Calculated properties

We ran r2SCAN+rVV10 with HSE06 band edges on AlGaN$_2$(010) [wurtzite (10-10)] covered by TiH$_2$(101) (remark: this method failed a lab check: a barrier's change between two metals on one substrate) and found that its E$_c$ − E$_F$ at the interface is 1.84 eV and its E$_F$ − E$_v$ at the interface is 2.55 eV.